Computed values

crystal  symmetry  system  functional  substitution energy [eV]
Sr2Cu3O5  Cmmm  In substituting for Cu (site 1 of 2), 1 in 12  r²SCAN+D4  -0.9